First-principles data

| crystal | case | method | remark | relative energy with respect to the wurtzite phase [meV per formula unit] |
|---|---|---|---|---|
| GaN in the flat-layer P6_3/mmc-type hexagonal structure (planarity imposed), with Mg on 8.33% and Ta on 4.17% of cation sites | fully relaxed, single Ga₄₂Mg₄Ta₂N₄₈ SQS | r²SCAN+rVV10 | not checked against measurements | 391.1 |